Simulation summary

hybrid DFT (HSE06) gives interstitial O near the a-HfO2/a-In2O3 interface (at a depth of 5.0 Å in amorphous In2O3 from interface 2, bonded to 2 In + 1 O for q = +2 and to 3 In for q = -2) (remark: one site in one model; a metastable level; the glass itself may hold the carrier; includes a wider rearrangement of the stack; not converged with the cell's size; this method missed its lab check; includes rebonding) a vertical level above valence band of amorphous In2O3 (charge -1 to -2) of 3.14 eV, a relaxation energy after the vertical transition (charge -1 to -2) of 1.59 eV, a vertical level above valence band of amorphous In2O3 (charge -2 to -1) of 0.42 eV, a relaxation energy after the vertical transition (charge -2 to -1) of 1.13 eV and a mass-weighted displacement ΔQ between the charge states (-1/-2) of 8.9 amu^½ Å.